First-principles data

Q: What does r2SCAN+U give for Li5NiMn2O8 [C2/m, No. 12]?
A: The electron density of states mass is 2.7 m_e, the effective density of conduction states at 300 K is 1.1e+20 per cm³, the distance to the next conduction band of its spin is 0.56 eV, the distance to the conduction bottom of the other spin is 1.01 eV, the hole mass is 1.6 m_e and the hole density of states mass is 1.1 m_e.

Q: What does r2SCAN+rVV10 give for MgCdBr4 [C2/m, No. 12]?
A: The electron mass (at 13° from the normal to the bc plane) is 0.48 m_e and the electron mass (across that direction) is 0.31 m_e.

Task: estimate the r2SCAN+U result for AlVO3 [P21/m, No. 11].
Answer: formation energy -2.9 eV/atom

Task: estimate the r2SCAN+rVV10 shifted to the HSE06 gap result for C8H6AgF6N4P [Fdd2].
Answer: refractive index at 589 nm (along a) 1.83, refractive index at 589 nm (along b) 1.83 and refractive index at 589 nm (along c) 1.57

Task: estimate the DFT-HSE06 result for CrFe4Pd [F-43m, No. 216].
Answer: theoretical band gap 0.0 eV

Task: estimate the DFT-r2SCAN result for Sc8Ni2Au [C2/m, No. 12].
Answer: theoretical band gap 0.0 eV

Task: estimate the r2SCAN+rVV10 result for AuAlTe2 [P42/m, No. 84].
Answer: mean Bader charge (Au) -0.26 e, mean Bader charge (Al) 1.98 e and mean Bader charge (Te) -0.86 e

Task: estimate the r2SCAN+rVV10 result for C12H12N6O4 [P-1, No. 2].
Answer: energy above hull 345 meV/atom, cohesive energy 4.86 eV/atom and density 1.55 g/cm³